binary-encounter-Bethe (BEB) theory on G0W0 levels//ωB97X-D3(BJ) predicts that gaseous TeF2 (name: tellurium difluoride) (remark: not checked against measurements) has a total cross section for ionization by electron impact at 70 eV of 6.70 Å², a total cross section for ionization by electron impact at 100 eV of 6.72 Å², a total cross section for ionization by electron impact at 200 eV of 5.64 Å², a total cross section for ionization by electron impact at 500 eV of 3.49 Å² and a total cross section for ionization by electron impact at 1000 eV of 2.16 Å².
binary-encounter-Bethe (BEB) theory on G0W0 levels//ωB97X-D3(BJ) gives gaseous MgCp2 (name: bis(cyclopentadienyl)magnesium) (remark: not checked against measurements) a total cross section for ionization by electron impact at 70 eV of 26.9 Å², a total cross section for ionization by electron impact at 100 eV of 25.8 Å², a total cross section for ionization by electron impact at 200 eV of 20.0 Å², a total cross section for ionization by electron impact at 500 eV of 11.5 Å² and a total cross section for ionization by electron impact at 1000 eV of 6.95 Å².
binary-encounter-Bethe (BEB) theory on G0W0 levels//ωB97X-D3(BJ) gives gaseous SnCl2(NH3) (name: amminedichlorotin) (remark: not checked against measurements) a total cross section for ionization by electron impact at 70 eV of 15.0 Å², a total cross section for ionization by electron impact at 100 eV of 14.0 Å², a total cross section for ionization by electron impact at 200 eV of 10.6 Å², a total cross section for ionization by electron impact at 500 eV of 5.96 Å² and a total cross section for ionization by electron impact at 1000 eV of 3.55 Å².
binary-encounter-Bethe (BEB) theory on G0W0 levels//ωB97X-D3(BJ) gives gaseous YMeCl2 (name: dichloro(methyl)yttrium) (remark: not checked against measurements) a total cross section for ionization by electron impact at 70 eV of 15.1 Å², a total cross section for ionization by electron impact at 100 eV of 14.3 Å², a total cross section for ionization by electron impact at 200 eV of 11.0 Å², a total cross section for ionization by electron impact at 500 eV of 6.29 Å² and a total cross section for ionization by electron impact at 1000 eV of 3.77 Å².
binary-encounter-Bethe (BEB) theory on G0W0 levels//ωB97X-D3(BJ) gives gaseous Al(CH2Ph)Cl2 (name: (benzyl)dichloroaluminium) (remark: not checked against measurements) a total cross section for ionization by electron impact at 70 eV of 26.1 Å², a total cross section for ionization by electron impact at 100 eV of 25.1 Å², a total cross section for ionization by electron impact at 200 eV of 19.4 Å², a total cross section for ionization by electron impact at 500 eV of 11.2 Å² and a total cross section for ionization by electron impact at 1000 eV of 6.71 Å².
binary-encounter-Bethe (BEB) theory on G0W0 levels//ωB97X-D3(BJ) gives gaseous Pt(C2H4)(CO)3 (name: tricarbonyl(ethylene)platinum) (remark: not checked against measurements) a total cross section for ionization by electron impact at 70 eV of 21.4 Å², a total cross section for ionization by electron impact at 100 eV of 21.2 Å², a total cross section for ionization by electron impact at 200 eV of 17.5 Å², a total cross section for ionization by electron impact at 500 eV of 10.6 Å² and a total cross section for ionization by electron impact at 1000 eV of 6.53 Å².
binary-encounter-Bethe (BEB) theory on G0W0 levels//ωB97X-D3(BJ) gives gaseous Cu(NH2) (name: amidocopper) (remark: not checked against measurements) a total cross section for ionization by electron impact at 70 eV of 6.95 Å², a total cross section for ionization by electron impact at 100 eV of 7.17 Å², a total cross section for ionization by electron impact at 200 eV of 6.52 Å², a total cross section for ionization by electron impact at 500 eV of 4.48 Å² and a total cross section for ionization by electron impact at 1000 eV of 2.93 Å².
binary-encounter-Bethe (BEB) theory on G0W0 levels//ωB97X-D3(BJ) predicts that gaseous Os(OH)2 (name: dihydroxoosmium) (remark: not checked against measurements; a ground state's spin is unsure) has a total cross section for ionization by electron impact at 70 eV of 10.8 Å², a total cross section for ionization by electron impact at 100 eV of 10.6 Å², a total cross section for ionization by electron impact at 200 eV of 8.70 Å², a total cross section for ionization by electron impact at 500 eV of 5.27 Å² and a total cross section for ionization by electron impact at 1000 eV of 3.24 Å².
binary-encounter-Bethe (BEB) theory on G0W0 levels//ωB97X-D3(BJ) predicts that gaseous GaH3(py) (name: trihydrido(pyridine)gallium) (remark: not checked against measurements) has a total cross section for ionization by electron impact at 70 eV of 17.3 Å², a total cross section for ionization by electron impact at 100 eV of 16.8 Å², a total cross section for ionization by electron impact at 200 eV of 13.6 Å², a total cross section for ionization by electron impact at 500 eV of 8.20 Å² and a total cross section for ionization by electron impact at 1000 eV of 5.08 Å².
binary-encounter-Bethe (BEB) theory on G0W0 levels//ωB97X-D3(BJ) gives gaseous BaI2 (name: barium diiodide) (remark: not checked against measurements; too low, as an outer core shell is left out) a total cross section for ionization by electron impact at 70 eV of 16.6 Å², a total cross section for ionization by electron impact at 100 eV of 14.6 Å², a total cross section for ionization by electron impact at 200 eV of 10.1 Å², a total cross section for ionization by electron impact at 500 eV of 5.38 Å² and a total cross section for ionization by electron impact at 1000 eV of 3.12 Å².
binary-encounter-Bethe (BEB) theory on Hartree-Fock orbitals with an ωB97M-V threshold predicts that gaseous Ni(OH)(dmamp) (name: (1-dimethylamino-2-methyl-2-propoxo)(hydroxo)nickel) (remark: not checked against measurements; its ionization threshold is unsure) has a total cross section for ionization by electron impact at 70 eV of 21.8 Å², a total cross section for ionization by electron impact at 100 eV of 22.1 Å², a total cross section for ionization by electron impact at 200 eV of 18.8 Å², a total cross section for ionization by electron impact at 500 eV of 11.7 Å² and a total cross section for ionization by electron impact at 1000 eV of 7.30 Å².
binary-encounter-Bethe (BEB) theory on G0W0 levels//ωB97X-D3(BJ) predicts that gaseous MoO2Br (name: bromodioxomolybdenum) (remark: not checked against measurements) has a total cross section for ionization by electron impact at 70 eV of 11.3 Å², a total cross section for ionization by electron impact at 100 eV of 11.2 Å², a total cross section for ionization by electron impact at 200 eV of 9.16 Å², a total cross section for ionization by electron impact at 500 eV of 5.53 Å² and a total cross section for ionization by electron impact at 1000 eV of 3.39 Å².
binary-encounter-Bethe (BEB) theory on G0W0 levels//ωB97X-D3(BJ) predicts that gaseous CuCp(PF3) (name: (cyclopentadienyl)(trifluorophosphine)copper) (remark: not checked against measurements) has a total cross section for ionization by electron impact at 70 eV of 20.4 Å², a total cross section for ionization by electron impact at 100 eV of 20.8 Å², a total cross section for ionization by electron impact at 200 eV of 18.1 Å², a total cross section for ionization by electron impact at 500 eV of 11.6 Å² and a total cross section for ionization by electron impact at 1000 eV of 7.36 Å².
binary-encounter-Bethe (BEB) theory on G0W0 levels//ωB97X-D3(BJ) predicts that gaseous SnCl2(NMe2)2 (name: dichlorobis(dimethylamido)tin) (remark: not checked against measurements) has a total cross section for ionization by electron impact at 70 eV of 27.3 Å², a total cross section for ionization by electron impact at 100 eV of 26.3 Å², a total cross section for ionization by electron impact at 200 eV of 20.5 Å², a total cross section for ionization by electron impact at 500 eV of 11.8 Å² and a total cross section for ionization by electron impact at 1000 eV of 7.12 Å².
binary-encounter-Bethe (BEB) theory on G0W0 levels//ωB97X-D3(BJ) gives gaseous acnac (name: the neutral radical of the 4-methylamino-3-penten-2-onato ligand) (remark: not checked against measurements) a total cross section for ionization by electron impact at 70 eV of 18.9 Å², a total cross section for ionization by electron impact at 100 eV of 18.6 Å², a total cross section for ionization by electron impact at 200 eV of 15.0 Å², a total cross section for ionization by electron impact at 500 eV of 8.91 Å² and a total cross section for ionization by electron impact at 1000 eV of 5.43 Å².
binary-encounter-Bethe (BEB) theory on G0W0 levels//ωB97X-D3(BJ) gives gaseous Mo(NtBu)Br (name: bromo(tert-butylimido)molybdenum) (remark: not checked against measurements) a total cross section for ionization by electron impact at 70 eV of 23.8 Å², a total cross section for ionization by electron impact at 100 eV of 22.8 Å², a total cross section for ionization by electron impact at 200 eV of 17.8 Å², a total cross section for ionization by electron impact at 500 eV of 10.3 Å² and a total cross section for ionization by electron impact at 1000 eV of 6.22 Å².
binary-encounter-Bethe (BEB) theory on G0W0 levels//ωB97X-D3(BJ) gives gaseous AlFCl (name: chlorofluoroaluminium) (remark: not checked against measurements) a total cross section for ionization by electron impact at 70 eV of 7.22 Å², a total cross section for ionization by electron impact at 100 eV of 7.02 Å², a total cross section for ionization by electron impact at 200 eV of 5.59 Å², a total cross section for ionization by electron impact at 500 eV of 3.30 Å² and a total cross section for ionization by electron impact at 1000 eV of 2.01 Å².
binary-encounter-Bethe (BEB) theory on G0W0 levels//ωB97X-D3(BJ) predicts that gaseous AlCl(OSiMe3) (name: chloro(trimethylsiloxo)aluminium) (remark: not checked against measurements) has a total cross section for ionization by electron impact at 70 eV of 20.9 Å², a total cross section for ionization by electron impact at 100 eV of 20.0 Å², a total cross section for ionization by electron impact at 200 eV of 15.5 Å², a total cross section for ionization by electron impact at 500 eV of 8.92 Å² and a total cross section for ionization by electron impact at 1000 eV of 5.36 Å².